Calculated properties

Q: What does HSE06 give for the Ni<sub>Si</sub> defect in diamond cubic elemental silicon (space group Fd-3m) (charge -2, spin 1, about C3v symmetry, nucleus: Si with 1 Ni at 2.26 Å and 3 Si at 2.35 to 2.37 Å, 2.26 Å from the atom with the most spin, mean of 3 alike) (remark: the isotropic part lacks core polarization)?
A: The isotropic hyperfine constant a(²⁹Si) is -68.5 MHz and the ²⁹Si anisotropic hyperfine parameter b (with A∥ = a + 2b) is -5.14 MHz.

Q: What does B2GP-PLYP-D3(BJ)//ωB97X-D3(BJ) give for the gas-phase EI fragmentation AlCl2(NH3) + e⁻ → [AlCl(NH3)]⁺ + Cl + 2e⁻ (remark: not checked against measurements)?
A: The thermochemical threshold at 0 K is 10.86 eV.

Task: estimate the B2GP-PLYP-D3(BJ)//ωB97X-D3(BJ) result for the gas-phase dissociative electron attachment e⁻ + C2F5CH2OH → CF3CF2CHOH⁻ (rearranged) + H (parent molecule: 2,2,3,3,3-pentafluoro-1-propanol) (remark: not checked against measurements).
Answer: thermochemical threshold at 0 K 0.27 eV

Task: estimate the rev-vdW-DF2 result for the elementary step cyclo[CH<sub>2</sub>CH<sub>2</sub>CH<sub>2</sub>CH<sub>2</sub>CH<sub>2</sub>]* → cyclo[CH<sub>2</sub>CH<sub>2</sub>CH<sub>2</sub>CH<sub>2</sub>CH]* + H* on the Ru(0001) surface.
Answer: stretched C-H bond length in the TS geometry (bond breaking) 1.59 Å, imaginary frequency of the transition state (magnitude, rigid slab) 820 cm^-1, Q<sub>ads</sub>^TS (Bader, net) -0.13 e and ΔZPE‡ (forward) -0.13 eV

Task: estimate the transition-state theory on optB88-vdW//r²SCAN+rVV10 result for the reaction O-H* + Ru(EtCp)2 → O-Ru(EtCp)* + EtCpH (Ru(EtCp)2 = bis(ethylcyclopentadienyl)ruthenium) at a full inhibitor layer of trimethoxy(propyl)silane (bound by Si(nPr)(OMe)3 + H* → SiC5H13O2* + CH4O; 2.5 per nm²), less one molecule per cell, on amorphous HfO<sub>2</sub> surface with an OH density of 6.7 nm⁻² (1.19 nm² cell, gas at 10 Pa) (remark: not checked against measurements; a surface atom is drawn up, over an unknown barrier; one patch of a glass that a learned potential made; the separated products may be too high; with estimated vibrations).
Answer: Arrhenius activation energy for desorption of the gaseous product at 250 °C 1.35 eV and decadic logarithm of the rate constant for release of the gaseous product from the surface in s⁻¹ at 250 °C 5.7

Q: What does r²SCAN+rVV10 give for one Cr atom on free-standing monolayer 1H-WS2 with two neighbouring S vacancies in the upper face (at the transition state for passing through)?
A: The out-of-plane position relative to the sheet centre plane is -0.06 Å, the Bader partial charge of chromium is 0.79 e, the Hirshfeld magnetic moment of Cr is 1.08 μB, the net spin moment is 0 μB, the shortest chromium–sulfur distance is 2.26 Å and the shortest chromium–tungsten distance is 2.31 Å.

Q: What does r²SCAN+rVV10 give for clean p(2×2) Ge(100) with tilted (buckled) surface dimers and adsorbed HfI<sub>4</sub> (coverage 0.78 per nm², intact) (remark: this method missed its lab check)?
A: The adsorption energy (negative if bound) is -1.97 eV.

Task: estimate the r²SCAN result for an In atom (with a share of the trapped electrons; neighbours O at 2.14, 2.21, 2.22 and 2.56 Å; nearest metal Ga at 2.65 Å; 1.84 Å from the defect) at an O vacancy (charge 0; the missing O was bonded to 2 In and 1 Ga; nearest metals Ga at 1.8 Å, In at 1.8 Å, In at 2.7 Å, Ga at 2.9 Å and Zn at 3.3 Å) in InGaZnO<sub>4</sub> (amorphous, low density, 5.53 g/cm³) (remark: a learned potential made the glass).
Answer: increase in s-electron count within the atomic sphere relative to the same atom without the defect 0.13

Task: estimate the rev-vdW-DF2 result for inward diffusion of O at the Ni/Si-terminated NiSi(111) surface (axes b < a < c, the most weakly bound atom of an adsorbed layer of 5.2 O atoms/nm² (4 per cell), with the others left on the surface, from its most stable site on the surface to that up to 2.15 Å deep) (remark: not checked against measurements; the layer reconstructs the surface, and other reconstructions may be lower; the saddle leads to a state with a displaced host atom).
Answer: overall ΔE‡ (no ZPE correction) 2.18 eV

Task: estimate the collision-limit rate theory on r²SCAN-D4//ωB97X-D3(BJ) result for the gas-phase ligand exchange MoO2I2 + AlCl3 → MoO2ClI + AlCl2I (remark: not checked against measurements; no saddle was found, and the real rate may be far lower).
Answer: log10 rate constant (upper bound, cm3 molecule-1 s-1, 100 °C, high-P limit) -10.6, log10 rate constant (upper bound, cm3 molecule-1 s-1, 200 °C, high-P limit) -10.3, log10 rate constant (upper bound, cm3 molecule-1 s-1, 300 °C, high-P limit) -10.1 and log10 rate constant (upper bound, cm3 molecule-1 s-1, 400 °C, high-P limit) -9.9

Q: What does ωB97M-V/SMD//B3LYP-D4 with no outer waters give for the aqueous conversion of [RuF4(OH)(H2O)]²⁻ (octahedral, doublet) to [RuF4(OH)]²⁻ (square pyramidal, quartet) (balanced by liquid water) (remark: not checked against measurements)?
A: The standard Gibbs energy change (ΔG°, 25 °C) is 50.9 kJ mol⁻¹.

Q: What does r²SCAN give for an O atom (bonded to 3 In and 1 Zn; 2.60 Å from the defect) at interstitial H (charge -1; as H on metal; nearest metals In at 1.9 Å, In at 1.9 Å, In at 2.8 Å, Zn at 3.0 Å and Zn at 3.2 Å) in amorphous multicomponent oxide with In, Ga and Zn cations in a mole ratio of 5:1:6 (remark: such values missed their lab check; a learned potential made the glass; usually not the lowest form at this charge)?
A: The C_Q(¹⁷O) is -1.50 MHz and the η (EFG) is 0.67.

Q: What does PBE0-D3(BJ)//ωB97X-D3(BJ) give for the gas-phase oxidative addition Ir(MeCp) + SiH4 → IrH(MeCp)(SiH3) (remark: the same calculation in ωB97M-V missed its lab check on transition metals' reaction enthalpies; strong spin-orbit coupling is left out)?
A: The enthalpy change from reactants to products at 298 K is -308.2 kJ mol⁻¹.

Q: What does transition-state theory on optB88-vdW//r²SCAN+rVV10 give for HfCl4 adsorbed on a full inhibitor layer of N,N-dimethylaniline (bound by PhNMe2 → C8H10N* + ½ H2; 2.0 per nm²), less one molecule per cell, on W (110), bare (1.48 nm² cell, gas at 10 Pa) (remark: not checked against measurements; with estimated vibrations)?
A: The log10 of the equilibrium fractional coverage of the molecular (non-dissociated) precursor state at 250 °C, ignoring its reactions is 0.0.

Task: estimate the r²SCAN with HSE06 band edges result for the Cr<sub>Ga</sub> defect in Al7 Ga1 N8 (space group Cm) (an ordered alloy) (remark: less sure for a partly filled d or f shell; the host's gap may be too narrow; this method missed its lab check).
Answer: ε(+2/+1) − E<sub>v</sub> 0.55 eV, E<sub>c</sub> − ε(+2/+1) 4.68 eV, ε(+1/0) − E<sub>v</sub> 2.83 eV, E<sub>c</sub> − ε(+1/0) 2.40 eV, ε(0/-1) − E<sub>v</sub> 3.86 eV and E<sub>c</sub> − ε(0/-1) 1.37 eV

Q: What does rev-vdW-DF2//r²SCAN+rVV10 give for tetrakis(dimethylamido)hafnium adsorbed on CoSi<sub>2</sub>(111) (bare, Si-Co-Si termination) (1.10 nm² cell) (remark: not checked against measurements)?
A: The energy of molecular adsorption, with negative values meaning bound is -3.15 eV.